First-principles data

rhombohedral SnMgO3 (R3c), temperature: 300, mass of: Mg, mass: 65.4 by Boltzmann equation in r2SCAN, with Mg's mass set to 65.4 -> off-diagonal share of the phonon thermal conductivity at room temperature from r2SCAN Boltzmann transport with one atomic species assigned a different mass 2.00 %, Γ_4ph/Γ_total of heat-carrying phonons at room temperature (r2SCAN, BTE, mass of one element changed) 3.0 %, phonon mean free path at 50% cumulative lattice thermal conductivity at room temperature (BTE, r2SCAN, one element's mass changed) 118.3 nm, r2SCAN phonon thermal conductivity in the a direction at room temperature from Boltzmann transport theory with one element's mass artificially altered 15.31 W/(m·K), κL along b at room temperature (r2SCAN, phonon BTE, modified mass for one element) 15.31 W/(m·K), r²SCAN Boltzmann transport lattice thermal conductivity κ_lat along c at room temperature with an artificial mass for one element 18.13 W/(m·K)
α-AgGaO2 (R-3m), temperature: 300, mass of: Ga, mass: 39.6 by Boltzmann equation in r2SCAN, with Ga's mass set to 39.6 -> off-diagonal share of the phonon thermal conductivity at room temperature from r2SCAN Boltzmann transport with one atomic species assigned a different mass 0.74 %, Γ_4ph/Γ_total of heat-carrying phonons at room temperature (r2SCAN, BTE, mass of one element changed) 15.1 %, phonon mean free path at 50% cumulative lattice thermal conductivity at room temperature (BTE, r2SCAN, one element's mass changed) 41.4 nm, r2SCAN phonon thermal conductivity in the a direction at room temperature from Boltzmann transport theory with one element's mass artificially altered 24.83 W/(m·K), κL along b at room temperature (r2SCAN, phonon BTE, modified mass for one element) 24.83 W/(m·K), r²SCAN Boltzmann transport lattice thermal conductivity κ_lat along c at room temperature with an artificial mass for one element 32.08 W/(m·K)
trigonal AlSrGeF (P3m1), temperature: 300, mass of: F, mass: 1.0 by Boltzmann equation in r2SCAN, with F's mass set to 1 -> off-diagonal share of the phonon thermal conductivity at room temperature from r2SCAN Boltzmann transport with one atomic species assigned a different mass 1.17 %, Γ_4ph/Γ_total of heat-carrying phonons at room temperature (r2SCAN, BTE, mass of one element changed) 11.6 %, phonon mean free path at 50% cumulative lattice thermal conductivity at room temperature (BTE, r2SCAN, one element's mass changed) 26.8 nm, r2SCAN phonon thermal conductivity in the a direction at room temperature from Boltzmann transport theory with one element's mass artificially altered 6.53 W/(m·K), κL along b at room temperature (r2SCAN, phonon BTE, modified mass for one element) 6.53 W/(m·K), r²SCAN Boltzmann transport lattice thermal conductivity κ_lat along c at room temperature with an artificial mass for one element 4.74 W/(m·K)
β-Ga2O3 (C2/m), temperature: 300, mass of: O, mass: 4.0 by Boltzmann equation in r2SCAN, with O's mass set to 4 -> off-diagonal share of the phonon thermal conductivity at room temperature from r2SCAN Boltzmann transport with one atomic species assigned a different mass 0.70 %, Γ_4ph/Γ_total of heat-carrying phonons at room temperature (r2SCAN, BTE, mass of one element changed) 3.8 %, phonon mean free path at 50% cumulative lattice thermal conductivity at room temperature (BTE, r2SCAN, one element's mass changed) 89.1 nm, r2SCAN phonon thermal conductivity in the a direction at room temperature from Boltzmann transport theory with one element's mass artificially altered 22.33 W/(m·K), κL along b at room temperature (r2SCAN, phonon BTE, modified mass for one element) 38.21 W/(m·K), r²SCAN Boltzmann transport lattice thermal conductivity κ_lat along c at room temperature with an artificial mass for one element 28.25 W/(m·K)
cubic Ca4SeS3 (Pm-3m), temperature: 300, grain: 20, mass of: Se, mass: 32.1 by Boltzmann equation in r2SCAN, with Se's mass set to 32.1 -> off-diagonal share of the phonon thermal conductivity at room temperature from r2SCAN Boltzmann transport with one atomic species assigned a different mass 2.20 %, Γ_4ph/Γ_total of heat-carrying phonons at room temperature (r2SCAN, BTE, mass of one element changed) 14.1 %, phonon mean free path at 50% cumulative lattice thermal conductivity at room temperature (BTE, r2SCAN, one element's mass changed) 40.8 nm, r2SCAN phonon thermal conductivity in the a direction at room temperature from Boltzmann transport theory with one element's mass artificially altered 17.39 W/(m·K), κL along b at room temperature (r2SCAN, phonon BTE, modified mass for one element) 17.39 W/(m·K), r²SCAN Boltzmann transport lattice thermal conductivity κ_lat along c at room temperature with an artificial mass for one element 17.39 W/(m·K)
RhBO3 (R-3c), temperature: 300, mass of: Rh, mass: 27.0 by Boltzmann equation in r2SCAN, with Rh's mass set to 27 -> off-diagonal share of the phonon thermal conductivity at room temperature from r2SCAN Boltzmann transport with one atomic species assigned a different mass 1.00 %, Γ_4ph/Γ_total of heat-carrying phonons at room temperature (r2SCAN, BTE, mass of one element changed) 5.0 %, phonon mean free path at 50% cumulative lattice thermal conductivity at room temperature (BTE, r2SCAN, one element's mass changed) 76.0 nm, r2SCAN phonon thermal conductivity in the a direction at room temperature from Boltzmann transport theory with one element's mass artificially altered 70.46 W/(m·K), κL along b at room temperature (r2SCAN, phonon BTE, modified mass for one element) 70.46 W/(m·K), r²SCAN Boltzmann transport lattice thermal conductivity κ_lat along c at room temperature with an artificial mass for one element 75.47 W/(m·K)
MgHgTe2 (R3m), temperature: 300, mass of: Mg, mass: 200.6 by Boltzmann equation in r2SCAN, with Mg's mass set to 200.6 -> off-diagonal share of the phonon thermal conductivity at room temperature from r2SCAN Boltzmann transport with one atomic species assigned a different mass 4.00 %, Γ_4ph/Γ_total of heat-carrying phonons at room temperature (r2SCAN, BTE, mass of one element changed) 42.0 %, phonon mean free path at 50% cumulative lattice thermal conductivity at room temperature (BTE, r2SCAN, one element's mass changed) 43.5 nm, r2SCAN phonon thermal conductivity in the a direction at room temperature from Boltzmann transport theory with one element's mass artificially altered 1.77 W/(m·K), κL along b at room temperature (r2SCAN, phonon BTE, modified mass for one element) 1.77 W/(m·K), r²SCAN Boltzmann transport lattice thermal conductivity κ_lat along c at room temperature with an artificial mass for one element 1.62 W/(m·K)
cubic Mg2GeO4 (Fd-3m), temperature: 300, mass of: Mg, mass: 100.0 by Boltzmann equation in r2SCAN, with Mg's mass set to 100 -> off-diagonal share of the phonon thermal conductivity at room temperature from r2SCAN Boltzmann transport with one atomic species assigned a different mass 1.42 %, Γ_4ph/Γ_total of heat-carrying phonons at room temperature (r2SCAN, BTE, mass of one element changed) 4.2 %, phonon mean free path at 50% cumulative lattice thermal conductivity at room temperature (BTE, r2SCAN, one element's mass changed) 219.5 nm, r2SCAN phonon thermal conductivity in the a direction at room temperature from Boltzmann transport theory with one element's mass artificially altered 23.68 W/(m·K), κL along b at room temperature (r2SCAN, phonon BTE, modified mass for one element) 23.68 W/(m·K), r²SCAN Boltzmann transport lattice thermal conductivity κ_lat along c at room temperature with an artificial mass for one element 23.68 W/(m·K)